Calculated properties

1. gas-phase reaction RhHF2 → RhF + HF: transition-state theory on CCSD(T)//PBE0-D3(BJ) (remark: not checked against measurements; a large T1 diagnostic; the program warned about an electronic state) log10[k∞(200 °C)/s⁻¹] 4.3, log10[k∞(300 °C)/s⁻¹] 5.9, log10[k∞(400 °C)/s⁻¹] 7.0
2. gas-phase reaction ZrCl3(OiPr) → ZrHCl3 + Me2CO: transition-state theory on r2SCAN-D4//PBE0-D3(BJ) (remark: not checked against measurements; the saddle lies below the separated products; a structure keeps a stray imaginary mode) log10[k∞(400 °C)/s⁻¹] -1.5